Computed values

SCAN run on calcium magnesium niobium oxide (Ca₃Mg₂NbO₆) [#5] (remark: doubtful: it includes the strain energy of another functional's geometry) finished: ΔHf = -2.74 eV atom⁻¹
SCAN+rVV10 run on Pd-Ag-Al compound Pd₂Ag₂Al [#139], neutral Pd monovacancy, 25-site supercell finished: density of states within about 0.4 eV of the Fermi energy = 0.272 states/eV per atom
HSE06 run on Mg-In compound Mg₇In₂ [#162], (10-11) face, t_film = 8.1 Å finished: calculated band gap Eg = 0.00 eV
r2SCAN run on AgCuZnSiTe₄ [#82], Ga dopant on a Si site, site fraction 1/4 finished: cell length a = 6.062 angstrom, cell parameter along the c axis = 12.32 angstrom, average distance from the dopant site to its 4 nearest neighbors = 2.632 angstrom, ΔV/V (per-atom volumes) = 0.300 %
HSE06 run on niobium nickel boride (NbNiB₂) [#62], (001) face, t_film = 8.1 Å (remark: doubtful: it includes the strain energy of another functional's geometry) finished: surface formation energy = 3.19 J m-2
HSEsol run on V11Pt [Immm], (001) surface, 6.2 Å film finished: E_vac − EF = 4.92 eV
r2SCAN run on La-Au-Cu compound LaAuCu₄ [#216], neutral Au-on-Cu antisite defect, 24-site supercell finished: density of states within about 0.4 eV of the Fermi energy = 0.437 states/eV per atom
r2SCAN run on Ti-Ir-Sn compound Ti₂Ir₃Sn₂ [#160], (11-20) face, t_film = 8.8 Å finished: E_vac − EF = 4.32 eV
r2SCAN+rVV10 run on Hf₂Pt₃S₇Se₃ [#8], ultrathin sheet, 1L finished: reciprocal of the direction-averaged inverse hole effective mass = 0.255 m0
SCAN+rVV10 run on SrSnS₂F [#129] finished: density of states within about 0.2 eV of the Fermi energy = 0.175 states/eV per atom
PET-OMAD-S (machine-learned potential) run on ordered Rb₂Cd₀.₅Zn₀.₅Sn [#12] finished: compression modulus = 13 GPa
PBEsol run on calcium oxide (CaO₂) [#33], (010) face, t_film = 3.6 Å finished: electron affinity = 2.41 eV
PET-MAD-S 1.6 (machine-learned potential) run on titanium zinc nitride (Ti₃Zn₂N) [#213] (remark: without LO-TO splitting) finished: top zone-centre optical mode = 539 cm⁻¹
LDA run on cesium vanadium molybdenum oxide (CsVMo₂O₈) [#164], (10-10) face, t_film = 9.8 Å finished: maximum local spin moment = 1.165 μ_B
PBEsol run on Pt₃TeS₄Se, neutral Te-on-Se antisite defect in a sheet, 36-site supercell (remark: doubtful) finished: VBM depth below vacuum = 5.33 eV
r2SCAN+SOC run on silver aluminum telluride (AgAlTe₂) [#31], (110) face, t_film = 7.9 Å (remark: doubtful: it includes the strain energy of another functional's geometry) finished: surface formation energy = 0.24 J m-2
r2SCAN+rVV10 run on La3CrAlS7 [P63], neutral La interstitial, 24-atom cell finished: total spin moment per cell = 9 μ_B, maximum local spin moment = 3.742 μ_B
GAM run on Fe-Pd-Cu compound FePd₅Cu₆ [#71], (001) face, t_film = 17.2 Å (remark: doubtful: it includes the strain energy of another functional's geometry) finished: surface formation energy = 1.19 J m-2
PBEsol run on Pt-Au-Zn compound PtAu₂Zn [#123], Ni dopant on an Au site, site fraction 1/16 finished: substitution energy = 0.09 eV
vdW-DF2 run on YZr3 [P63/mmc], (0001) surface, 7.8 Å film finished: E_vac − EF = 3.29 eV
PBEsol+DMFT run on Sr₂CuO₂Cl₂ [#139], neutral Sr monovacancy, 35-site supercell finished: largest long-lived d-shell local moment in the paramagnetic state = 0.383 μ_B, largest instantaneous d-shell moment m_inst = 0.890 μ_B
PET-OMAD-S (machine-learned potential) run on hafnium tungsten molybdenum nitride (HfW₃Mo₄N₈) [#6] finished: Voigt–Reuss–Hill shear modulus = 197.2 GPa, Young's modulus (Voigt–Reuss–Hill average) = 493.9 GPa, ν (Hill average) = 0.252
SCAN run on rhombohedral LaCuO₃ finished: density of states within about 0.4 eV of the Fermi energy = 0.242 states/eV per atom
r2SCAN run on Sr-Ni-Sn-Pb compound SrNiSnPb₂ [#107] finished: density of states within about 0.4 eV of the Fermi energy = 0.387 states/eV per atom, energy of mixing ΔE_mix (reference states: SrNiPb₃ and SrNiSn₃, both in space group I4mm) = 7.407 meV per atom
SCAN+rVV10 run on Rh-Al compound Rh₃Al₄ [#166], (0001) face, t_film = 13.4 Å finished: density of states within about 0.2 eV of the Fermi energy = 0.460 states/eV per atom
PBEsol run on Ru2CoCuAl2 [P4/mmm] finished: lowest Γ-point phonon frequency excluding acoustic modes (imaginary reported as negative) = 130.6 cm⁻¹
PBEsol run on platinum palladium germanide (Pt₂PdGe₄) [#166], (11-20) face, t_film = 9.9 Å finished: surface formation energy = 1.08 J m-2
PBEsol+DMFT run on iron nickel phosphide (Fe₂NiP) [#1], Os dopant on a Fe site (next to 7 Fe, 3 Ni and 4 P), site fraction 1/16 finished: largest long-lived d-shell local moment in the paramagnetic state = 1.993 μ_B, largest instantaneous d-shell moment m_inst = 2.437 μ_B
PBEsol run on Ru-Rh-Pt compound Ru₂Rh₉Pt [#123], neutral Rh monovacancy (site 1 of 4), 48-site supercell finished: density of states within about 0.4 eV of the Fermi energy = 1.242 states/eV per atom
HSE06 run on cesium gold fluoride (CsAuF₆) [#166], (11-20) face, t_film = 8.1 Å finished: calculated band gap Eg = 4.78 eV
PBEsol+DMFT run on NiSiP₂ [#115] finished: largest long-lived d-shell local moment in the paramagnetic state = 0.092 μ_B, largest instantaneous d-shell moment m_inst = 1.020 μ_B
r2SCAN run on ordered Cs₀.₇₅Rb₀.₂₅SrSb [#107] finished: polycrystalline transverse sound velocity = 1.363 km/s, θD from elastic constants = 125.0 K